First-principles data

crystal, functional, Hirshfeld charge on the Si in the product [e], Hirshfeld charge on the Ge in the product [e]
gas-phase insertion pathway from SiH4 + GeH2 to GeH3SiH3, ωB97X-D3(BJ), 0.21, 0.17